1. (101) surface of α-cristobalite SiO2 with 4.9 Q³ silanols/nm², loss peak (mostly the O-H stretch of weakly hydrogen-bonded OH bonded to Si; the lower in wavenumber of 2 such) in the infrared difference spectrum (after less before, reacting groups only, field normal to the surface, 20 cm-1 line width) of the step O-MoOCl3* + H → O-MoOCl2* + HCl (earlier: MoOCl4 binds at O-H and loses Cl as HCl), cell covering 1.6 square nanometres: r2SCAN+rVV10 (remark: not checked against measurements; the product may have lower forms) lost infrared intensity, normalised to one cell and quoted for a single line of matching height 4.8 km/mol